Calculated properties

Formula & Case & Theory & Net spin on the atom (in its Voronoi cell) [electrons] & Net s spin on the atom (in its PAW sphere) [electrons] & Net p spin on the atom (in its PAW sphere) [electrons] & Net d spin on the atom (in its PAW sphere) [electrons] \\
\hline
diamond cubic Si & complex formed by S at a substitutional site and the O interstitial ($\mathrm{S_{Si}}$–$\mathrm{O_{i}}$), charge +1, spin 1/2, about C1 symmetry, nucleus: Si with 4 Si at 2.35 to 2.36 Å, 3.66 Å from the atom with the most spin & hybrid DFT (HSE06) & 0.028 & 0.003 & 0.005 & 0.002 \\